Calculated properties

- 4H-SiC (space group P63mc), Ga on Si's site next to Mg on Si's site, 4H polytype, charge -1, spin 1, on the hexagonal site of Si and the quasi-cubic site of Si, about C1 symmetry, nucleus: C with 3 Si at 1.85 to 1.87 Å and 1 Mg at 2.16 Å, 3.53 Å from the atom with the most spin: r2SCAN on HSE06 geometries (remark: the ground state is unsure; in a test radical the isotropic part was over 25% off the all-electron value) isotropic ¹³C hyperfine coupling constant 34.7 MHz, anisotropic ¹³C HFC A_aniso (A∥ = A_iso + 2A_aniso) 22.7 MHz
- anatase TiO2 (I41/amd) with F at 0.781% of the O positions and a dopant density of 4.6 × 10²⁰ /cm³, periodic array of neutral dopants, at the undoped r2SCAN lattice, no spin-orbit coupling: LAK on r2SCAN geometries (remark: not checked against measurements) EF − E_CBM 0.201 eV
- CCO adsorbed on Ir(100): optB88-vdW//rev-vdW-DF2 (remark: the same calculation in rev-vdW-DF2 missed its lab check) ΔEf (vs. CH4(g), H2O(g), H2(g)) 2.38 eV
- HfZrO4 (space group Pc), La on Hf's site next to a vacancy of O, polar orthorhombic phase, Hf and Zr in alternate (001) planes, charge 0, spin 1/2, on the O site with 2 Hf and 1 Zr at a mean 2.11 Å, about C1 symmetry, nucleus: O with 2 Hf at 2.03 to 2.24 Å and 1 Zr at 2.15 Å, 4.02 Å from the atom with the most spin: HSE06 ¹⁷O principal hyperfine coupling constant (smallest in magnitude) -5.48 MHz, intermediate-magnitude principal value of the ¹⁷O hyperfine tensor -5.66 MHz, ¹⁷O HFC principal value Aii (greatest in magnitude) -11.5 MHz, core correction A1c to the ¹⁷O Fermi-contact hyperfine coupling 1.28 MHz
- B on W's site in amorphous W36Si14N50, mean over sites: r²SCAN (remark: not checked against measurements; a learned potential made the glass) substitutional formation energy referenced to bulk B and bulk W -0.20 eV
- ZrN (space group Fm-3m), in shear on (001) along [100], other stresses relaxed: r²SCAN lowest phonon frequency at 28% shear strain (small-supercell wavevectors, translational modes excluded, negative if imaginary) 2.18 THz
- hexagonal Ti2AlC (space group No. 194), substitutional antimony on the titanium site: r²SCAN Sb Bader charge -0.10 e, Sb site moment, m(Sb) 0 Bohr magnetons, defect relaxation volume 3.8 Å3, shortest Sb-C interatomic distance 2.40 angstrom, shortest Sb-Al interatomic distance 2.89 angstrom, shortest Sb-Ti interatomic distance 3.08 angstrom
- clean α-quartz SiO2(0001) with siloxane-bridge termination, etch step (*O)3SiF + HF(g) → (*O)2SiF2 + *OH (HF breaking the Si-O back bond; once the site has reacted with 1 HF), 1.44 nm² cell: r2SCAN+rVV10 (remark: this method missed its lab check on barriers) Ea (from the adsorbed state) 1.16 eV, transition-state energy relative to the separated reactants 0.82 eV, backward barrier 0.69 eV
- amorphous ternary oxide containing indium and zinc in a mole ratio of 5 to 1, In atom (with a share of the trapped electrons; neighbours O at 2.12, 2.14, 2.17 and 2.19 Å; nearest metal In at 3.05 Å; 2.12 Å from the defect) at an O vacancy (charge 0; the missing O was bonded to 2 In and 1 Zn; nearest metals In at 1.2 Å, In at 2.1 Å, Zn at 2.2 Å, Zn at 3.1 Å and In at 3.4 Å): r²SCAN (remark: not checked against measurements; a learned potential made the glass; with the core hole its sign may differ) initial-state In 1s core-level shift (CLS) from the mean In binding energy in the defect-free film 0.40 eV, In 1s BE shift (initial state only, same atom, defective minus pristine) 0.52 eV
- hexagonal lanthanum oxide (space group No. 164), aluminum–zirconium defect pair (Al_La–Zr_La), charge -1, atom: Al with 4 O at 1.77 to 1.83 Å, 1 Zr at 3.17 Å and 2 La at 3.23 Å, part of the defect: HSE06 ΔSCF on r2SCAN geometries (remark: such values missed their lab check, which had only other elements) Al 2p binding energy minus that of aluminum substituting for lanthanum in charge state 0 -0.25 eV
- rock salt magnesium oxide, boron–boron defect pair (B_Mg–B_Mg), charge -1, C2v symmetry, atom: one of the defect's two B, with 2 O, 1 B and 1 Mg as neighbours: r²SCAN ωE (stiffest axis, all other atoms clamped) 1128 cm⁻¹, middle principal Einstein frequency of the atom with the rest of the lattice held fixed 753 cm⁻¹, lowest vibrational wavenumber from the single-atom partial Hessian (all other atoms frozen) 514 cm⁻¹
- amorphous HfO2 with 6.7 F per nm², Ti atom (bonded to 4 Cl, and to O and F of the surface) of intact adsorbed TiCl4, coverage 0.84 per nm²: PBEsol ΔSCF on r2SCAN+rVV10 geometries (remark: not checked against measurements; one small patch, and a learned potential made the glass; the surface is metastable, as it has a lower form; a bond of the surface opens; less sure, as electrons probably drifted into a level that the hole pulls down; less sure for a transition metal in a compound) shift in Ti 2p3/2 core ionisation energy relative to titanium attached to 4 Cl in TiCl4 gas -1.39 eV
- elementary step Ta(CH3)2(NH)Cl2* → Ta(CH3)2NCl2* + H* on the N-terminated (10-11) surface of ε-phase TaN: r2SCAN+rVV10//rev-vdW-DF2 (remark: this method puts whole depositions too far uphill) ΔE of reaction with adsorbates at infinite separation -0.93 eV
- otherwise H-terminated Si(001)-(2×1), reaction Si3H8(g) → Si3H7* + H* (dissociative adsorption) at neighbouring atoms of two dimers in one row (bare Si and bare Si), 2.36 nm² cell: HSE06-D3(BJ)//r2SCAN+rVV10 (remark: not checked against measurements) adsorption energy before reaction (negative if bound) -0.89 eV, overall reaction energy, from the separated reactants to the product -2.90 eV
- 5-atom Fe cluster on the Cu(100) surface, lowest form found, unreacted with the surface: RPBE (remark: the same calculation in r2SCAN+rVV10 missed its lab check) −E_form per atom of the adsorbed cluster, relative to isolated adatoms (positive = stable) 0.81 eV, dissociation energy for loss of one atom as an isolated adatom 0.99 eV, excess energy per atom relative to the bulk metal 0.97 eV, binding energy per atom relative to free atoms (positive = bound) 3.30 eV, reaction energy for dissociation into adsorbed fragments of 3 and 2 atoms 1.34 eV
- displacement of 4 H2O from aqueous [Ge(H2O)4]²⁺ by C6H5O7³⁻ to form [Ge(C6H5O7)]⁻, ligand, in any protonation state: citrate: r2SCAN-D4/SMD//B3LYP-D4 with 12 explicit outer waters (remark: the same calculation in ωB97M-V/SMD missed its lab check; the method's mean absolute error on like measurements is 2.9 log units) base-10 logarithm of the binding constant K at 25 °C 17.5
- amorphous ternary oxide containing indium and gallium in a mole ratio of 1 to 1, O atom (bonded to 3 In and 1 Ga; 3.45 Å from the defect) at an O vacancy (charge +2; the missing O was bonded to 2 In and 1 Ga; nearest metals In at 1.9 Å, In at 2.3 Å, Ga at 2.6 Å, Ga at 3.1 Å and In at 3.2 Å): LAK on r2SCAN geometries (remark: such values missed their lab check; a learned potential made the glass) ¹⁷O quadrupole coupling C_Q (eQV_zz/h) -2.52 MHz
- gas-phase dissociative ionization e⁻ + SiMe3(NHtBu) → SiMe3⁺ + NHtBu + 2 e⁻: CCSD(T)//ωB97X-D3(BJ) (remark: not checked against measurements) Eth (thermochemical, 0 K) 10.66 eV
- amorphous multicomponent oxide with In, Ga and Zn cations in a mole ratio of 5:1:6, Zn atom (bonded to 4 O; 3.45 Å from the defect) at an O vacancy holding one H (charge +1; as H on metal; the missing O was bonded to 3 In; nearest metals In at 2.1 Å, In at 2.3 Å, In at 2.5 Å, Zn at 3.4 Å and In at 3.5 Å): LAK on r2SCAN geometries (remark: such values missed their lab check; a learned potential made the glass) C_Q(⁶⁷Zn) 19.2 MHz
- a shorted capacitor of wurtzite Al0.67Sc0.33N (0001) between Ti-ended TiN(111) electrodes, 8 cation planes thick, ordered alloy with zigzag chains of the rarer cation, rock-salt TiN strained to fit the film, single domain, with Si in place of all the outermost cations at its top interface, at the top electrode: RPBE on r2SCAN+rVV10 geometries (remark: the same calculation in r2SCAN+rVV10 missed its lab check; the electrode is strained by up to 5.6%; an interface reacted; carriers spilled into the film in r2SCAN+rVV10, so barriers and fields reflect a pinned band edge, not the interface; includes any change in the interface's bonding) change in electron barrier height on polarisation reversal (pointing away from the electrode minus towards it) -2.11 eV
- zircon-type hafnium silicate, substitutional titanium on the hafnium site, net spin 1 μB at charge -1 and 2 μB at charge -2: DD-r2SCAN (remark: the carrier changes its orbital on the way; such barriers missed their lab check, and real ones can be far lower) electron capture barrier from Marcus theory (initial charge state -1) 0.03 eV
- wurtzite aluminum nitride, titanium–yttrium defect pair (Ti_Al–Y_Al), in its lowest form at each charge: DD-r2SCAN (remark: not checked against measurements) relaxation volume in charge state -1 with the Fermi level at the valence band maximum 19.2 Å3, relaxation volume at charge -1, Fermi level at the bottom of the conduction band 12.2 Å3, sensitivity of the defect formation energy to biaxial tensile strain in the (001) plane, charge state -1, electron chemical potential at the VBM -694 meV/%, rate of change of the formation energy with uniaxial-stress tensile strain along [100], q = -1, Fermi energy at the valence band edge, lowest value over orientations -253 meV/%, formation energy change per unit tensile strain under [100] uniaxial stress, highest value over orientations, q = -1, EF at the valence band maximum -244 meV/%
- cubic CoAl (cobalt aluminide) (space group No. 221), oxygen atoms inserted at random interstitial positions, 6.1 per 100 lattice sites, begun with parallel moments, atoms at rest, averaged over directions: r2SCAN + Kubo-Greenwood on PBEsol geometries (remark: not checked against measurements; some moments ended antiparallel, which may not be the lowest order; the interstitials may not be on their most stable site; another site could change it twofold or more; not fully relaxed; this functional tends to overestimate metals' moments) single-spin-channel residual resistivity ρ0 (spin parallel to the initial magnetisation) 280 μΩ·cm, spin-down residual resistivity (spin antiparallel to the initial moments) 280 μΩ·cm
- the gas-phase reaction HfCp2Cl2 + cyclo[NHSiH2NHSiH2] → Hf(NHSiH2NHSiH2(cyclo[CHCHCHCHCH]))CpCl2, second reactant: a molecular model of a silazane ring of two Si; surface modeled: silicon nitride: transition-state theory with Eckart tunneling on PW6B95-D3(BJ)//ωB97X-D3(BJ) (remark: not checked against measurements; another of the model's groups binds in the highest saddle, which may lie too low; a structure keeps a stray imaginary mode; part of the path wasn't followed, so the barrier may be higher) log₁₀ of the rate coefficient in cm³ molecule⁻¹ s⁻¹ at 100 °C in the high-pressure limit -26.1, log₁₀ of the rate coefficient in cm³ molecule⁻¹ s⁻¹ at 200 °C in the high-pressure limit -24.1, log₁₀ of the rate coefficient in cm³ molecule⁻¹ s⁻¹ at 300 °C in the high-pressure limit -22.7, log₁₀ of the rate coefficient in cm³ molecule⁻¹ s⁻¹ at 400 °C in the high-pressure limit -21.7
- a Si vacancy near the interface of SiO2 on Si(111), 3.8 Å into the Si from interface 2, at a site bonded to 4 Si: TASK (remark: one site in one model; a nearby site is lower; a lower state of another sort isn't counted; includes a wider rearrangement of the stack; the defect moves or rebonds away from this site; the same calculation in HSE06 missed its lab check) spacing of the (q/q−1) and (q+1/q) charge transition levels, U_eff = ε(q/q−1) − ε(q+1/q), at q = 0 0.89 eV, spacing of the (q/q−1) and (q+1/q) charge transition levels, U_eff = ε(q/q−1) − ε(q+1/q), at q = -1 0.20 eV
- (0001) face of β-Si3N4 bearing 6.0 NH2 and 6.0 NH per 100 Å², reaction N-H* + Sn(tBu)(NMe2)3 → N-Sn(tBu)(NMe2)2* + HNMe2 (first ligand exchange), 1.50 nm² cell: r2SCAN+rVV10 pre-reaction HOMO level of the slab relative to E_vac -4.24 eV, vacuum-referenced LUMO level of the slab prior to the reaction -0.54 eV, transition-state shift in the cell's outward dipole with respect to the surface before the reaction step -0.08 e Å
- amorphous Ga2O3, Ga atom (neighbours O at 1.81, 1.85, 1.88 and 1.92 Å; nearest metal Ga at 2.99 Å; 1.99 Å from the defect) at an O vacancy (charge +2; the missing O was bonded to 3 Ga; nearest metals Ga at 2.0 Å, Ga at 2.2 Å, Ga at 2.6 Å, Ga at 3.1 Å and Ga at 3.4 Å): r²SCAN (remark: such values missed their lab check; a learned potential made the glass) C_Q(⁷¹Ga) 17.1 MHz, asymmetry ηQ of the quadrupole coupling tensor 0.62
- H/Si0.5Ge0.5(100)-(2×1) with 1 H on every dimer atom, reaction Si-H* + SiH2(NEt2)2 → Si-SiH2(NEt2)* + HNEt2 (ligand exchange on a hydrogen-ended surface), 1.22 nm² cell: ωB97M-V//r2SCAN+rVV10 (remark: not checked against measurements; a higher saddle may lie on the way; a lower path may exist; one random arrangement of the alloy; the by-product is still bonded; the saddle covers only part of the step) reverse barrier from the adsorbed products 0.36 eV
- cubic HfN (hafnium nitride) (space group No. 225), vacancy-assisted indium migration, on N's site, paired with a vacancy of N: RPBE on r2SCAN geometries (remark: not checked against measurements) binding energy of the solute–vacancy pair (positive values mean binding) 0.29 eV
- hexagonal SiC (4H, P6₃mc) containing 7.6×10²⁰ Pb atoms/cm³ in place of 1.56% of the Si atoms, periodic array of neutral dopants, site beside 4 C (hexagonal), at the undoped r2SCAN lattice, site symmetry 3m, no spin-orbit coupling: LAK on r2SCAN geometries (remark: not checked against measurements; another form is close in energy, and other methods may prefer it) free carriers per dopant in the host bands 0.00
- gas-phase dissociative electron attachment e⁻ + RhCp(PH3) → Rh(PH3) + Cp⁻: CCSD(T)//ωB97X-D3(BJ) (remark: not checked against measurements; a ground state's spin is unsure) Eth (thermochemical, 0 K) 1.30 eV
- amorphous ternary oxide containing gallium and zinc in a mole ratio of 1 to 2, O atom (of a hydroxyl; neighbours Ga at 1.99 Å (which has 3 O), Zn at 2.01 Å (4 O), Zn at 2.08 Å (4 O); H at 1.033 Å; 1.03 Å from the defect) at interstitial H (charge -1; as a hydroxyl; nearest metals Ga at 2.4 Å, Zn at 2.5 Å, Zn at 2.5 Å, Zn at 2.7 Å and Zn at 2.7 Å): HSE06 on r2SCAN geometries (remark: such values missed their lab check; a learned potential made the glass; metals trap two of the electrons, and in HSE06 such forms are almost never as stable as charge +1; includes a lasting rearrangement of the glass) ¹⁷O quadrupole coupling C_Q (eQV_zz/h) 2.83 MHz, asymmetry ηQ of the quadrupole coupling tensor 0.61